DFT results

Crystal  Space group  System  Theory  Remark  Result
Y2Ni12Si7  P-6, hexagonal  -  r²SCAN  -  density 6.78 g/cm³; energy above competing phases 12 meV/atom; cohesive energy 5.27 eV/atom; states at Fermi level 0.41 per eV per atom
Ca2Pt7GaP3(116) surface  I-4m2, tetragonal  -  RPBE  on (116), with the saddle 0.78 eV below the gas  barrier to splitting gaseous O2 in RPBE 0.00 eV
NiSn15Te16  R3m  (021) surface  r2SCAN+rVV10  -  surface energy 0.34 J/m²
Zr2CO  R-3m, rhombohedral  -  r²SCAN  -  net moment 0.00 μB per atom
MgMnBi  P21/m  -  r²SCAN  -  bulk modulus 43 GPa
Ag2CdSnTe3S  Cm  interstitial Ni  r2SCAN+rVV10, against HSE06's band edges  -  defect's donor level, below the conduction-band bottom 0.47 eV; defect's deepest level, from the nearer band edge 0.20 eV
Hf2Zn(107) surface  I4/mmm, tetragonal  -  r²SCAN  -  work function 3.94 eV
Ti2Sn  I4/mcm, tetragonal  -  r²SCAN  -  largest atomic moment 0.74 μB; magnetisation 0.00 T; size of the spin polarisation at Fermi level 0.00 %; lead of parallel spins over the best other order -45 meV per magnetic atom
MgTi11B24  R-3m, rhombohedral  -  r²SCAN  -  bulk modulus 251 GPa
CrTa3Se6  P6322  (0001) surface  RPBE  -  adsorption energy of whole NH3 in RPBE -1.00 eV
CClF3  Cmc21, orthorhombic  -  r2SCAN+rVV10  -  volume 15.2 Å³ per atom
Cd2Si2AsP3  C2  -  HSE06  -  computed least direct gap 1.92 eV; computed band gap with spin-orbit coupling 1.91 eV; density 4.26 g/cm³; energy above competing phases 4 meV/atom
La2Pt3Si(20-25) surface  R-3m, rhombohedral  -  r²SCAN  -  work function 2.85 eV
Mo5C2  C2/c  interstitial C  r²SCAN  -  binding energy of one added C atom 0.30 eV; volume that one added C atom takes up 5.4 Å³; change of the cell's net moment with one C atom added 0.00 μB
HgCd2S3  Cc, monoclinic  -  r²SCAN  -  electronic permittivity by r2SCAN 6.58
Sc3Ga2Ge3  I4cm, tetragonal  -  r²SCAN  -  density 5.61 g/cm³; energy above competing phases 35 meV/atom; cohesive energy 4.33 eV/atom; states at Fermi level 0.45 per eV per atom
InSb3Se6  P21/m, monoclinic  -  r²SCAN  -  energy of formation -0.38 eV per atom
MgAl6O10  Cm, monoclinic  K interstitial defect (K_i)  r²SCAN  may include the filling of a band  binding energy of one added K atom -5.25 eV; voltage for one added K atom -5.25 V
Sc3AgN  I4/mcm, tetragonal  -  r2SCANh  -  volume 17.1 Å³ per atom
Ca3Ga3N5  P-1, triclinic  -  PBEsol-1/2  -  excess of the least direct gap over the band gap in PBEsol-1/2 0.00 eV
Ca2CrNbO6  P21/c, monoclinic  -  PBEsol  -  net moment 0.00 μB per atom
La27Pt17Si  P1, triclinic  -  r²SCAN  -  density 9.34 g/cm³; energy above competing phases 18 meV/atom; cohesive energy 5.63 eV/atom; states at Fermi level 0.92 per eV per atom
CaTaPd6(001) surface  P4/mmm, tetragonal  -  r²SCAN  -  adsorption energy of whole H2S in r2SCAN -0.64 eV
Pb3(SeO3)2I2  C2/c, monoclinic  -  the study of doping limits (r2SCAN, against HSE06's band edges)  -  n-type doping limit below the conduction-band bottom 1.47 eV
K8Li8Pb7SnF48  P312, trigonal  -  PBE0  -  net moment 0.00 μB per atom
τ1-Fe3Al3Si2(10-1) surface  -  -  r²SCAN  -  work function 4.09 eV
Hf3InC  Pm-3m, cubic  spin polarization neglected  r²SCAN  -  bulk modulus 152 GPa
AgBe2AlTe4  I-4, tetragonal  face: (1 0 2)  a search for surface states (r2SCAN+rVV10)  -  computed gap at the face 1.55 eV
ScZr2Sb  I-4  (100) surface  r²SCAN  -  work function 3.34 eV
MnZr3(P2O7)4(010) surface  P1, triclinic  -  r²SCAN  may be polar  surface energy 0.84 J/m²
MnGaGe  P4/nmm  (100) surface  r²SCAN  -  surface energy 1.04 J/m²
Ag7CuAl8O16  P-6m2, hexagonal  -  HSE06  -  energy of formation -2.04 eV per atom